Relaxed structures from a DFT study of these cases:
- bis(ethylcyclopentadienyl)ruthenium adsorbed on bare Ru(10-10)
- the reaction Ru(EtCp)2 → C14H17Ru* + H* (by C-H scission; Ru(EtCp)2 = bis(ethylcyclopentadienyl)ruthenium) on bare Ru(10-10)
- the reaction Ru(EtCp)2 → Ru(EtCp)* + EtCp* (Ru(EtCp)2 = bis(ethylcyclopentadienyl)ruthenium) on bare Ru(10-10)

They can include metastable forms and reference structures, such as a clean host or a free molecule. Learned potentials proposed many of the starting structures, and made any amorphous part.

A slab (C14H18Ru65, net moment 0.2 μB), relaxed in r2SCAN+rVV10 with the first 32 atoms held:
97
Lattice="10.788 0 0 -5.394 8.5036 0 0 0 30" pbc="T T F"
Ru 0 1.063 6
Ru 2.697 1.063 6
Ru 5.394 1.063 6
Ru 8.091 1.063 6
Ru -2.697 5.315 6
Ru 0 5.315 6
Ru 2.697 5.315 6
Ru 5.394 5.315 6
Ru -1.348 3.189 6.779
Ru 1.348 3.189 6.779
Ru 4.045 3.189 6.779
Ru 6.743 3.189 6.779
Ru -4.045 7.441 6.779
Ru -1.348 7.441 6.779
Ru 1.348 7.441 6.779
Ru 4.045 7.441 6.779
Ru 1.348 1.063 8.336
Ru 4.045 1.063 8.336
Ru 6.743 1.063 8.336
Ru 9.44 1.063 8.336
Ru -1.348 5.315 8.336
Ru 1.348 5.315 8.336
Ru 4.045 5.315 8.336
Ru 6.743 5.315 8.336
Ru 0 3.189 9.114
Ru 2.697 3.189 9.114
Ru 5.394 3.189 9.114
Ru 8.091 3.189 9.114
Ru -2.697 7.441 9.114
Ru 0 7.441 9.114
Ru 2.697 7.441 9.114
Ru 5.394 7.441 9.114
Ru -0.001 1.067 10.703
Ru 2.694 1.065 10.7
Ru 5.396 1.065 10.698
Ru 8.094 1.067 10.704
Ru -2.696 5.314 10.702
Ru 0 5.312 10.702
Ru 2.695 5.313 10.701
Ru 5.396 5.313 10.7
Ru -1.349 3.192 11.486
Ru 1.346 3.19 11.48
Ru 4.046 3.189 11.477
Ru 6.746 3.191 11.478
Ru -4.048 7.441 11.462
Ru -1.348 7.447 11.458
Ru 1.349 7.441 11.461
Ru 4.046 7.438 11.461
Ru 9.443 1.048 12.999
Ru 1.35 1.061 13.009
Ru 4.046 1.056 13.012
Ru 6.738 1.063 13
Ru -1.348 5.337 12.986
Ru 1.349 5.317 13.012
Ru 4.046 5.322 13.014
Ru 6.742 5.317 13.013
Ru 0.004 3.183 13.726
Ru 2.723 3.189 13.691
Ru 5.369 3.19 13.69
Ru 8.089 3.185 13.725
Ru -2.701 7.446 13.695
Ru -0.002 7.442 13.692
Ru 2.694 7.442 13.695
Ru 5.398 7.437 13.696
H -1.456 4.916 15.704
H 7.583 0.098 15.823
C -1.408 3.843 15.822
C 8.248 2.952 16.085
C -0.191 3.079 16.098
H 7.212 3.26 16.168
H 0.804 3.499 16.184
C 8.773 1.677 16.54
C -0.593 1.765 16.535
C 7.945 0.469 16.807
H 0.09 0.963 16.768
H -3.389 5.708 16.874
H 4.099 7.467 16.908
H 7.037 0.762 17.343
C 3.283 7.852 17.526
H 6.339 6.868 17.666
H 2.608 7.017 17.722
C -3.547 6.268 17.798
Ru -1.399 3.241 17.936
H -2.708 6.956 17.919
H 3.699 8.195 18.477
H 6.253 4.652 18.83
H -0.77 5.912 18.906
C 7.092 5.335 18.997
C -2.48 4.525 19.322
C -1.115 4.949 19.252
C -0.279 3.872 19.684
H 0.799 3.886 19.734
C 8.313 3.174 19.81
H 6.83 5.926 19.884
H 7.433 2.569 19.974
C -1.122 2.773 20.034
H -0.794 1.812 20.399

A slab (C14H18Ru65, net moment 0.7 μB), relaxed in r2SCAN+rVV10 with the first 32 atoms held:
97
Lattice="10.788 0 0 -5.394 8.5036 0 0 0 30" pbc="T T F"
Ru 0 1.063 6
Ru 2.697 1.063 6
Ru 5.394 1.063 6
Ru 8.091 1.063 6
Ru -2.697 5.315 6
Ru 0 5.315 6
Ru 2.697 5.315 6
Ru 5.394 5.315 6
Ru -1.348 3.189 6.779
Ru 1.348 3.189 6.779
Ru 4.045 3.189 6.779
Ru 6.743 3.189 6.779
Ru -4.045 7.441 6.779
Ru -1.348 7.441 6.779
Ru 1.348 7.441 6.779
Ru 4.045 7.441 6.779
Ru 1.348 1.063 8.336
Ru 4.045 1.063 8.336
Ru 6.743 1.063 8.336
Ru 9.44 1.063 8.336
Ru -1.348 5.315 8.336
Ru 1.348 5.315 8.336
Ru 4.045 5.315 8.336
Ru 6.743 5.315 8.336
Ru 0 3.189 9.114
Ru 2.697 3.189 9.114
Ru 5.394 3.189 9.114
Ru 8.091 3.189 9.114
Ru -2.697 7.441 9.114
Ru 0 7.441 9.114
Ru 2.697 7.441 9.114
Ru 5.394 7.441 9.114
Ru 8.091 1.047 10.7
Ru 0 1.053 10.701
Ru 2.707 1.067 10.706
Ru 5.402 1.055 10.703
Ru -2.702 5.319 10.702
Ru 0.014 5.317 10.703
Ru 2.702 5.324 10.716
Ru 5.396 5.315 10.701
Ru 6.752 3.197 11.436
Ru -1.342 3.188 11.46
Ru 1.351 3.183 11.474
Ru 4.038 3.213 11.478
Ru -4.042 7.45 11.466
Ru -1.355 7.443 11.464
Ru 1.362 7.44 11.473
Ru 4.056 7.427 11.479
Ru 1.341 1.041 13.013
Ru 9.45 1.039 12.998
Ru 4.032 1.063 12.99
Ru 6.755 1.082 12.961
Ru -1.349 5.32 13.005
Ru 1.334 5.302 12.999
Ru 6.769 5.336 12.974
Ru 4.024 5.346 13.062
Ru -0.029 3.171 13.68
Ru 2.659 3.178 13.696
Ru 5.408 3.188 13.699
Ru 8.132 3.195 13.654
Ru -2.68 7.447 13.7
Ru -0.02 7.421 13.72
Ru 5.374 7.44 13.78
Ru 2.702 7.456 13.84
H 5.374 1.548 14.354
H 7.641 1.122 15.533
C 5.239 4.13 15.474
C 7.821 0.058 15.645
H 6.934 5.615 15.56
C 1.363 7.566 15.555
H 0.285 7.945 15.56
H 3.666 1.925 15.842
H 2.32 3.085 15.823
Ru 3.979 6.016 15.849
H 0.64 4.732 15.967
C 6.037 5.213 16.015
C 3.221 2.754 16.404
C 4.234 3.849 16.484
H -1.126 6.359 16.51
C 1.7 6.494 16.508
C 3.391 8.066 16.634
C 0.779 5.373 16.853
H 9.574 0.182 17.038
C 5.553 5.568 17.305
C -0.602 5.841 17.318
C 2.777 6.972 17.314
H 2.005 1.405 17.557
C 4.461 4.701 17.597
H 1.245 4.753 17.624
H -1.215 4.983 17.604
C 2.707 2.221 17.736
H 5.972 6.318 17.96
H -0.528 6.517 18.174
H 3.535 1.836 18.335
H 2.19 2.983 18.321
H 3.008 6.634 18.314
H 3.893 4.689 18.515

A slab (C14H18Ru65), relaxed in r2SCAN+rVV10 with the first 32 atoms held:
97
Lattice="10.788 0 0 -5.394 8.5036 0 0 0 30" pbc="T T F"
Ru 0 1.063 6
Ru 2.697 1.063 6
Ru 5.394 1.063 6
Ru 8.091 1.063 6
Ru -2.697 5.315 6
Ru 0 5.315 6
Ru 2.697 5.315 6
Ru 5.394 5.315 6
Ru -1.348 3.189 6.779
Ru 1.348 3.189 6.779
Ru 4.045 3.189 6.779
Ru 6.743 3.189 6.779
Ru -4.045 7.441 6.779
Ru -1.348 7.441 6.779
Ru 1.348 7.441 6.779
Ru 4.045 7.441 6.779
Ru 1.348 1.063 8.336
Ru 4.045 1.063 8.336
Ru 6.743 1.063 8.336
Ru 9.44 1.063 8.336
Ru -1.348 5.315 8.336
Ru 1.348 5.315 8.336
Ru 4.045 5.315 8.336
Ru 6.743 5.315 8.336
Ru 0 3.189 9.114
Ru 2.697 3.189 9.114
Ru 5.394 3.189 9.114
Ru 8.091 3.189 9.114
Ru -2.697 7.441 9.114
Ru 0 7.441 9.114
Ru 2.697 7.441 9.114
Ru 5.394 7.441 9.114
Ru -0.003 1.056 10.704
Ru 2.695 1.062 10.698
Ru 5.397 1.059 10.698
Ru 8.095 1.056 10.704
Ru -2.701 5.322 10.701
Ru 0.003 5.318 10.703
Ru 2.697 5.322 10.705
Ru 5.392 5.32 10.703
Ru -1.353 3.192 11.462
Ru 1.347 3.187 11.466
Ru 4.044 3.182 11.457
Ru 6.745 3.187 11.464
Ru -4.049 7.441 11.477
Ru -1.347 7.44 11.477
Ru 1.351 7.44 11.477
Ru 4.047 7.435 11.493
Ru 1.354 1.061 13.003
Ru 4.046 1.068 13.012
Ru 6.732 1.061 13.004
Ru 9.443 1.072 12.982
Ru -1.348 5.31 13.014
Ru 1.35 5.318 13.01
Ru 4.038 5.293 12.994
Ru 6.744 5.319 13.007
Ru 0.008 3.183 13.683
Ru 2.697 3.191 13.682
Ru 5.392 3.185 13.678
Ru 8.072 3.195 13.677
Ru -2.667 7.443 13.692
Ru -0.025 7.436 13.696
Ru 5.396 7.428 13.754
Ru 2.709 7.477 13.753
H -0.512 2.234 15.612
H 5.226 5.65 15.906
C 4.713 6.6 15.881
C 3.259 6.766 15.888
H 2.547 5.955 15.958
H 7.856 2.537 16.092
C 5.306 7.913 16.118
C 2.987 8.186 16.123
H 7.404 0.116 16.271
C 9.636 0.364 16.345
H -4.434 8.107 16.299
C -0.941 1.819 16.563
C 8.593 2.597 16.911
H -1.969 3.652 17.074
H -0.154 1.97 17.306
H 8.108 2.194 17.805
Ru 4.061 7.358 17.866
H 1.389 0.772 18.6
H 4.374 4.813 19.285
H 1.974 6.04 19.402
C 4.204 5.864 19.461
C 2.937 6.514 19.52
H -0.734 1.736 19.648
H 6.277 6.685 19.62
C 5.213 6.861 19.636
C 1.3 1.01 19.662
H 1.709 2.008 19.823
C 3.164 7.908 19.752
C 4.578 8.132 19.831
H 7.796 0.163 19.857
C -0.151 0.938 20.118
H 1.925 0.305 20.214
H -0.201 1.126 21.198

A slab (C14H18Ru65, net moment 0.2 μB), relaxed in r2SCAN+rVV10 with the first 32 atoms held:
97
Lattice="10.788 0 0 -5.394 8.5036 0 0 0 30" pbc="T T F"
Ru 0 1.063 6
Ru 2.697 1.063 6
Ru 5.394 1.063 6
Ru 8.091 1.063 6
Ru -2.697 5.315 6
Ru 0 5.315 6
Ru 2.697 5.315 6
Ru 5.394 5.315 6
Ru -1.348 3.189 6.779
Ru 1.348 3.189 6.779
Ru 4.045 3.189 6.779
Ru 6.743 3.189 6.779
Ru -4.045 7.441 6.779
Ru -1.348 7.441 6.779
Ru 1.348 7.441 6.779
Ru 4.045 7.441 6.779
Ru 1.348 1.063 8.336
Ru 4.045 1.063 8.336
Ru 6.743 1.063 8.336
Ru 9.44 1.063 8.336
Ru -1.348 5.315 8.336
Ru 1.348 5.315 8.336
Ru 4.045 5.315 8.336
Ru 6.743 5.315 8.336
Ru 0 3.189 9.114
Ru 2.697 3.189 9.114
Ru 5.394 3.189 9.114
Ru 8.091 3.189 9.114
Ru -2.697 7.441 9.114
Ru 0 7.441 9.114
Ru 2.697 7.441 9.114
Ru 5.394 7.441 9.114
Ru -0.003 1.059 10.702
Ru 2.699 1.063 10.701
Ru 5.396 1.068 10.706
Ru 8.09 1.058 10.708
Ru -2.693 5.317 10.706
Ru -0.004 5.32 10.68
Ru 2.694 5.325 10.712
Ru 5.406 5.3 10.679
Ru -1.333 3.195 11.448
Ru 6.755 3.181 11.441
Ru 1.346 3.213 11.486
Ru 4.054 3.2 11.462
Ru -4.056 7.442 11.474
Ru -1.341 7.436 11.469
Ru 1.338 7.43 11.495
Ru 4.043 7.43 11.481
Ru 1.349 1.084 12.989
Ru 4.034 1.071 12.979
Ru 6.737 1.075 13.001
Ru 9.447 1.071 12.997
Ru -1.353 5.306 12.996
Ru 4.037 5.336 13.015
Ru 6.717 5.3 12.982
Ru 1.361 5.302 13.059
Ru -0.034 3.183 13.701
Ru 2.7 3.198 13.702
Ru 8.115 3.219 13.712
Ru -2.727 7.431 13.662
Ru 5.415 7.456 13.696
Ru 5.367 3.136 13.814
Ru -0.032 7.387 13.751
Ru 2.694 7.49 13.787
H 6.764 3.16 14.902
Ru 2.84 5.216 15.37
C 6.98 0.153 15.508
H 7.339 1.171 15.592
H 2.799 1.349 15.59
C 4.459 3.678 15.598
C 0.161 8.309 15.628
H 4.805 0.566 15.804
H 5.727 5.519 15.808
H -2.708 7.418 15.769
H -1.253 5.24 15.969
C 0.08 6.909 15.961
C 2.358 7.565 16.046
C 4.882 4.947 16.167
H 0.632 2.501 16.25
C 3.34 3.235 16.446
C 1.438 6.478 16.391
C 2.689 1.891 16.537
C -1.079 6.152 16.554
H 3.277 7.769 16.576
C -2.375 6.921 16.707
H 0.824 0.879 16.916
C 1.224 1.895 16.947
H -3.191 6.263 17.01
H 3.27 1.328 17.28
C 4.061 5.275 17.271
C 3.106 4.239 17.419
H 1.446 6.11 17.416
H -2.284 7.726 17.437
H -0.774 5.805 17.553
H 4.129 6.165 17.88
H 1.074 2.29 17.954
H 2.326 4.201 18.164

A slab (C14H18Ru65, net moment 0.2 μB), relaxed in r2SCAN+rVV10 with the first 32 atoms held:
97
Lattice="10.788 0 0 -5.394 8.5036 0 0 0 30" pbc="T T F"
Ru 0 1.063 6
Ru 2.697 1.063 6
Ru 5.394 1.063 6
Ru 8.091 1.063 6
Ru -2.697 5.315 6
Ru 0 5.315 6
Ru 2.697 5.315 6
Ru 5.394 5.315 6
Ru -1.348 3.189 6.779
Ru 1.348 3.189 6.779
Ru 4.045 3.189 6.779
Ru 6.743 3.189 6.779
Ru -4.045 7.441 6.779
Ru -1.348 7.441 6.779
Ru 1.348 7.441 6.779
Ru 4.045 7.441 6.779
Ru 1.348 1.063 8.336
Ru 4.045 1.063 8.336
Ru 6.743 1.063 8.336
Ru 9.44 1.063 8.336
Ru -1.348 5.315 8.336
Ru 1.348 5.315 8.336
Ru 4.045 5.315 8.336
Ru 6.743 5.315 8.336
Ru 0 3.189 9.114
Ru 2.697 3.189 9.114
Ru 5.394 3.189 9.114
Ru 8.091 3.189 9.114
Ru -2.697 7.441 9.114
Ru 0 7.441 9.114
Ru 2.697 7.441 9.114
Ru 5.394 7.441 9.114
Ru -0.004 1.057 10.694
Ru 2.703 1.064 10.696
Ru 5.402 1.074 10.697
Ru 8.085 1.075 10.699
Ru -2.705 5.311 10.718
Ru -0.009 5.309 10.707
Ru 2.708 5.309 10.707
Ru 5.402 5.318 10.715
Ru -1.34 7.437 11.436
Ru 4.036 7.441 11.436
Ru -1.346 3.185 11.468
Ru 1.345 3.189 11.475
Ru 4.052 3.191 11.474
Ru 6.74 3.208 11.5
Ru -4.04 7.431 11.472
Ru 1.349 7.433 11.455
Ru 1.344 1.049 12.984
Ru 6.739 1.025 12.979
Ru 4.06 1.06 12.983
Ru 9.439 1.052 12.993
Ru -1.331 5.319 13
Ru 1.35 5.312 13.011
Ru 4.03 5.33 12.989
Ru 6.755 5.349 13.118
Ru 8.092 3.134 13.745
Ru 0.019 3.181 13.684
Ru 2.671 3.177 13.685
Ru 0.004 7.427 13.672
Ru 2.688 7.445 13.681
Ru -2.682 7.504 13.711
Ru 5.386 3.151 13.758
Ru 5.379 7.49 13.755
H 5.171 6.71 15.374
C 6.713 4.656 15.56
H 2.95 2.716 15.744
C 7.891 3.793 15.741
Ru -3.951 6.651 15.741
C 5.987 2.432 15.764
C 7.46 2.427 15.758
C 5.525 3.798 15.776
H 3.89 5.163 15.985
H 3.621 0.111 16.14
H 5.418 1.585 16.127
H 8.041 1.582 16.1
H -1.947 4.17 16.095
C 4.298 4.287 16.499
C 3.209 3.245 16.69
H 3.785 7.874 16.744
C -2.495 8.042 16.707
H 1.135 0.902 16.764
H 2.292 3.693 17.073
C -3.804 8.472 17.059
H -1.382 6.154 17.163
C -2.289 6.733 17.247
H 3.518 2.446 17.369
H 4.616 4.638 17.492
H 9.706 0.834 17.572
C 3.978 8.309 17.728
C -4.427 7.43 17.825
C -3.482 6.371 17.939
H 3.039 8.346 18.283
H 7.128 5.432 18.443
C 5.022 7.5 18.486
H 4.658 6.485 18.664
H 5.171 7.945 19.478

A slab (C14H18Ru65, net moment 0.1 μB), relaxed in r2SCAN+rVV10 with the first 32 atoms held:
97
Lattice="10.788 0 0 -5.394 8.5036 0 0 0 30" pbc="T T F"
Ru 0 1.063 6
Ru 2.697 1.063 6
Ru 5.394 1.063 6
Ru 8.091 1.063 6
Ru -2.697 5.315 6
Ru 0 5.315 6
Ru 2.697 5.315 6
Ru 5.394 5.315 6
Ru -1.348 3.189 6.779
Ru 1.348 3.189 6.779
Ru 4.045 3.189 6.779
Ru 6.743 3.189 6.779
Ru -4.045 7.441 6.779
Ru -1.348 7.441 6.779
Ru 1.348 7.441 6.779
Ru 4.045 7.441 6.779
Ru 1.348 1.063 8.336
Ru 4.045 1.063 8.336
Ru 6.743 1.063 8.336
Ru 9.44 1.063 8.336
Ru -1.348 5.315 8.336
Ru 1.348 5.315 8.336
Ru 4.045 5.315 8.336
Ru 6.743 5.315 8.336
Ru 0 3.189 9.114
Ru 2.697 3.189 9.114
Ru 5.394 3.189 9.114
Ru 8.091 3.189 9.114
Ru -2.697 7.441 9.114
Ru 0 7.441 9.114
Ru 2.697 7.441 9.114
Ru 5.394 7.441 9.114
Ru 0.002 1.059 10.703
Ru 2.697 1.056 10.705
Ru 5.391 1.06 10.704
Ru 8.095 1.056 10.701
Ru -2.701 5.322 10.704
Ru -0.003 5.319 10.699
Ru 2.699 5.317 10.698
Ru 5.397 5.322 10.704
Ru -1.351 3.191 11.464
Ru 1.35 3.196 11.457
Ru 4.047 3.191 11.466
Ru 6.747 3.187 11.461
Ru -4.046 7.447 11.492
Ru -1.351 7.441 11.478
Ru 1.348 7.442 11.477
Ru 4.049 7.441 11.475
Ru 1.355 1.086 12.993
Ru 4.044 1.06 13.011
Ru 6.742 1.068 13.015
Ru 9.438 1.06 13.006
Ru -1.339 5.318 13.005
Ru 1.348 5.311 13.013
Ru 4.039 5.316 13.002
Ru 6.741 5.306 12.982
Ru 0.001 3.193 13.679
Ru 2.696 3.187 13.683
Ru 5.386 3.195 13.683
Ru 8.11 3.182 13.678
Ru 0.026 7.446 13.697
Ru 2.667 7.44 13.692
Ru 5.394 7.451 13.75
Ru -2.708 7.407 13.755
H 5.938 4.14 15.62
H 0.15 0.725 15.872
C -3.271 8.122 15.895
C -4.728 8.28 15.858
H 2.829 0.435 15.966
C -2.994 6.709 16.149
C 5.472 6.961 16.091
H -2.444 3.866 16.182
H -2.016 6.284 16.315
H 4.425 6.754 16.264
C 6.542 6.02 16.353
C 6.333 4.566 16.58
C 7.579 3.795 16.971
H 7.354 2.739 17.115
H 5.524 4.422 17.302
H 8.992 0.286 17.555
H 8.021 4.193 17.89
Ru -4.132 7.549 17.858
H 7.555 0.347 18.579
C 8.643 0.42 18.582
H 8.905 1.434 18.89
H 0.511 1.532 19.191
H 3.527 6.881 19.22
C 0.825 0.522 19.405
C 2.175 0.082 19.539
H 3.055 0.702 19.454
C 3.858 7.882 19.513
C 5.354 7.89 19.557
C 6.191 6.753 19.811
C -3.233 7.177 19.793
H -2.367 6.551 19.948
H 5.84 5.744 19.974
H 3.48 8.041 20.531

A slab (C14H18Ru65), relaxed in r2SCAN+rVV10 with the first 32 atoms held:
97
Lattice="10.788 0 0 -5.394 8.5036 0 0 0 30" pbc="T T F"
Ru 0 1.063 6
Ru 2.697 1.063 6
Ru 5.394 1.063 6
Ru 8.091 1.063 6
Ru -2.697 5.315 6
Ru 0 5.315 6
Ru 2.697 5.315 6
Ru 5.394 5.315 6
Ru -1.348 3.189 6.779
Ru 1.348 3.189 6.779
Ru 4.045 3.189 6.779
Ru 6.743 3.189 6.779
Ru -4.045 7.441 6.779
Ru -1.348 7.441 6.779
Ru 1.348 7.441 6.779
Ru 4.045 7.441 6.779
Ru 1.348 1.063 8.336
Ru 4.045 1.063 8.336
Ru 6.743 1.063 8.336
Ru 9.44 1.063 8.336
Ru -1.348 5.315 8.336
Ru 1.348 5.315 8.336
Ru 4.045 5.315 8.336
Ru 6.743 5.315 8.336
Ru 0 3.189 9.114
Ru 2.697 3.189 9.114
Ru 5.394 3.189 9.114
Ru 8.091 3.189 9.114
Ru -2.697 7.441 9.114
Ru 0 7.441 9.114
Ru 2.697 7.441 9.114
Ru 5.394 7.441 9.114
Ru -0.027 1.064 10.664
Ru 2.712 1.064 10.672
Ru 5.395 1.059 10.715
Ru 8.089 1.063 10.709
Ru -2.688 5.313 10.711
Ru -0.006 5.323 10.704
Ru 2.7 5.312 10.7
Ru 5.377 5.308 10.699
Ru -1.353 3.189 11.47
Ru 1.337 3.195 11.459
Ru 4.05 3.183 11.491
Ru 6.734 3.193 11.48
Ru -4.055 7.442 11.452
Ru -1.35 7.443 11.481
Ru 1.352 7.423 11.479
Ru 4.045 7.446 11.474
Ru 1.352 1.067 12.882
Ru 4.042 1.057 13.044
Ru 6.726 1.052 13.019
Ru 9.413 1.074 13.001
Ru -1.359 5.306 12.988
Ru 1.357 5.28 13.014
Ru 4.106 5.328 12.991
Ru 6.737 5.35 13.015
Ru 5.418 3.184 13.702
Ru 8.052 3.197 13.685
Ru 2.725 7.442 13.718
Ru -2.74 7.454 13.706
Ru 5.448 7.513 13.741
Ru 0.003 3.101 13.786
Ru 2.686 3.167 13.755
Ru 0.002 7.442 13.756
Ru 1.768 1.006 15.247
C 1.538 4.695 15.207
C 1.575 6.165 15.271
H 2.465 4.156 15.539
H 2.52 6.66 15.616
C 0.214 4.294 15.692
C 0.287 6.599 15.799
H -2.549 5.974 15.906
H 8.375 3.397 16.045
C -0.521 5.439 16.047
H 9.241 0.252 16.121
H -0.021 3.303 16.08
H 0.207 7.529 16.352
H -1.581 7.925 16.545
C -1.897 5.442 16.621
C 3.018 0.088 16.804
H 4.043 2.072 16.774
C 3.139 1.502 16.927
C -2.513 4.084 16.904
H -4.136 7.231 17.046
H 7.208 4.184 17.108
C -3.731 8.231 17.063
C 9.33 0.048 17.193
C 0.93 0.923 17.339
C 1.858 2.011 17.264
H 4.257 7.513 17.31
H 1.616 3.046 17.448
H -1.905 6.041 17.538
H 8.339 0.146 17.644
H -0.826 2.038 17.702
C -0.475 1.014 17.836
H -2.046 3.598 17.762
H -0.448 0.846 18.921

A slab (C14H18Ru65, net moment 1 μB), relaxed in r2SCAN+rVV10 with the first 32 atoms held:
97
Lattice="10.788 0 0 -5.394 8.5036 0 0 0 30" pbc="T T F"
Ru 0 1.063 6
Ru 2.697 1.063 6
Ru 5.394 1.063 6
Ru 8.091 1.063 6
Ru -2.697 5.315 6
Ru 0 5.315 6
Ru 2.697 5.315 6
Ru 5.394 5.315 6
Ru -1.348 3.189 6.779
Ru 1.348 3.189 6.779
Ru 4.045 3.189 6.779
Ru 6.743 3.189 6.779
Ru -4.045 7.441 6.779
Ru -1.348 7.441 6.779
Ru 1.348 7.441 6.779
Ru 4.045 7.441 6.779
Ru 1.348 1.063 8.336
Ru 4.045 1.063 8.336
Ru 6.743 1.063 8.336
Ru 9.44 1.063 8.336
Ru -1.348 5.315 8.336
Ru 1.348 5.315 8.336
Ru 4.045 5.315 8.336
Ru 6.743 5.315 8.336
Ru 0 3.189 9.114
Ru 2.697 3.189 9.114
Ru 5.394 3.189 9.114
Ru 8.091 3.189 9.114
Ru -2.697 7.441 9.114
Ru 0 7.441 9.114
Ru 2.697 7.441 9.114
Ru 5.394 7.441 9.114
Ru 0.006 1.063 10.708
Ru 2.692 1.059 10.713
Ru 5.405 1.063 10.713
Ru 8.088 1.062 10.71
Ru -2.697 5.307 10.7
Ru -0.015 5.325 10.697
Ru 2.676 5.318 10.667
Ru 5.416 5.311 10.652
Ru 4.039 3.192 11.41
Ru 4.045 7.448 11.423
Ru -1.338 3.169 11.475
Ru 1.355 3.189 11.474
Ru 6.734 3.197 11.463
Ru -4.057 7.439 11.493
Ru 1.354 7.443 11.511
Ru -1.347 7.453 11.478
Ru 4.037 5.333 12.84
Ru 9.46 1.005 13.019
Ru 1.361 1.052 13.032
Ru 4.079 1.115 13.016
Ru 6.726 1.095 13.013
Ru -1.284 5.305 12.963
Ru 1.325 5.301 13.015
Ru 6.777 5.313 12.982
Ru 0.011 3.173 13.723
Ru 2.694 3.22 13.725
Ru -2.693 7.452 13.711
Ru 0.014 7.465 13.742
Ru 8.097 3.165 13.769
Ru 2.682 7.381 13.788
Ru 5.323 3.337 13.881
Ru 5.392 7.365 13.859
H -1.376 2.236 14.634
C 7.122 4.405 15.082
C -3.577 5.883 15.125
Ru 3.569 5.254 15.159
H -2.554 6.306 15.357
H -0.752 4.791 15.77
C 6.032 6.427 15.799
H 7.564 0.463 15.902
C 5.956 4.031 15.901
C 0.634 7.333 15.923
C 1.978 7.902 15.851
H -0.27 7.955 15.972
H 6.535 2.028 16.317
C 5.28 5.27 16.348
H 4.042 1.955 16.408
H 6.122 7.333 16.399
C 2.86 6.954 16.497
C 0.722 6.063 16.556
C 5.984 2.826 16.815
C -0.399 5.114 16.769
C 2.073 5.826 16.895
H 3.789 7.268 16.952
H 0.741 3.305 17.094
H -1.252 5.646 17.208
C 4.623 2.311 17.264
H 4.961 5.329 17.393
H 2.402 5.014 17.534
H -0.931 3.217 17.644
C -0.06 3.872 17.578
H 6.577 3.103 17.7
H 4.037 3.094 17.755
H 4.742 1.491 17.975
H 0.258 4.122 18.593

A slab (C14H18Ru65), relaxed in r2SCAN+rVV10 with the first 32 atoms held:
97
Lattice="10.788 0 0 -5.394 8.5036 0 0 0 30" pbc="T T F"
Ru 0 1.063 6
Ru 2.697 1.063 6
Ru 5.394 1.063 6
Ru 8.091 1.063 6
Ru -2.697 5.315 6
Ru 0 5.315 6
Ru 2.697 5.315 6
Ru 5.394 5.315 6
Ru -1.348 3.189 6.779
Ru 1.348 3.189 6.779
Ru 4.045 3.189 6.779
Ru 6.743 3.189 6.779
Ru -4.045 7.441 6.779
Ru -1.348 7.441 6.779
Ru 1.348 7.441 6.779
Ru 4.045 7.441 6.779
Ru 1.348 1.063 8.336
Ru 4.045 1.063 8.336
Ru 6.743 1.063 8.336
Ru 9.44 1.063 8.336
Ru -1.348 5.315 8.336
Ru 1.348 5.315 8.336
Ru 4.045 5.315 8.336
Ru 6.743 5.315 8.336
Ru 0 3.189 9.114
Ru 2.697 3.189 9.114
Ru 5.394 3.189 9.114
Ru 8.091 3.189 9.114
Ru -2.697 7.441 9.114
Ru 0 7.441 9.114
Ru 2.697 7.441 9.114
Ru 5.394 7.441 9.114
Ru 0.006 1.069 10.709
Ru 2.695 1.068 10.711
Ru 5.397 1.063 10.705
Ru 8.081 1.06 10.703
Ru -2.698 5.313 10.707
Ru 0.004 5.315 10.707
Ru 2.688 5.311 10.685
Ru 5.405 5.309 10.676
Ru 4.053 7.434 11.45
Ru -1.345 3.187 11.48
Ru 1.361 3.189 11.49
Ru 4.033 3.197 11.46
Ru 6.735 3.202 11.468
Ru -4.046 7.44 11.481
Ru -1.35 7.442 11.457
Ru 1.35 7.429 11.488
Ru 4.043 5.327 12.906
Ru 1.339 1.05 13.004
Ru 9.448 1.049 12.999
Ru 4.043 1.073 12.977
Ru 6.747 1.108 12.972
Ru -1.334 5.321 13.008
Ru 1.38 5.263 13.036
Ru 6.781 5.33 13.008
Ru -0.039 3.171 13.71
Ru 8.119 3.196 13.678
Ru -0.018 7.447 13.7
Ru 5.387 7.392 13.731
Ru -2.687 7.459 13.693
Ru 2.738 3.186 13.837
Ru 5.391 3.22 13.794
Ru 2.68 7.45 13.763
Ru 3.313 5.365 15.293
C 1.269 7.35 15.54
H 5.293 1.157 15.609
C 4.849 2.142 15.581
H 0.225 7.802 15.589
H 2.748 0.261 15.676
H 7.739 0.827 15.718
C 2.406 8.248 15.735
C 3.385 2.308 15.813
H 0.613 1.577 15.944
H 0.091 4.589 15.924
C 5.545 3.313 16.018
H 6.591 3.331 16.305
C 2.68 1.101 16.398
C 1.509 6.134 16.359
H -1.345 6.502 16.475
C 3.279 3.582 16.553
C 4.57 4.204 16.646
C 3.336 7.539 16.589
C 1.23 1.285 16.803
C 0.39 5.222 16.776
H 4.271 7.955 16.936
C 2.708 6.384 17.11
H 0.834 0.346 17.196
H 3.26 0.774 17.276
H 2.495 3.714 17.284
C -0.849 5.959 17.285
H 4.882 4.874 17.438
H 1.116 2.044 17.581
H 0.749 4.545 17.554
H -1.574 5.247 17.684
H 3.031 5.836 17.985
H -0.594 6.671 18.075
